Calculated properties

Within r²SCAN, an indium-for-aluminum substitution (InAl) in ordered Ga$_{0.75}$Al$_{0.25}$P (P-43m, #215) (chemically ordered alloy) is found to have a nearest-neighbour In–P distance, charge state 0 of 2.49 Å and a Δr(In) from the lattice site, q = 0 of 0.00 Å.